With r2SCAN+rVV10, we obtain for MgCu2B2 in I4/mmm an energy of formation of 0.09 eV per atom.
With HSE06+D3(BJ), we obtain for Al4Se3S3 in Cm, no. 8 (+0.5% [001] uniaxial strain) a volume of 20.3 Å³ per atom.